Calculated properties

formula; space group; case; method; E_vac − EF [eV]
Cu3Co3Se8 (copper cobalt selenide); R-3m; (0001) surface, spin-unpolarized; r2SCAN; 5.18
Ni3Pd11Sb2 (nickel palladium antimonide); Pmmn; (0 1 0) surface; r2SCAN; 4.79
Be13Si3B6C2 (1 0 0) surface; I-43m; -; r2SCAN; 4.87
intermetallic Li8Au (1 0 1) surface; I4/mmm; -; r2SCAN; 2.96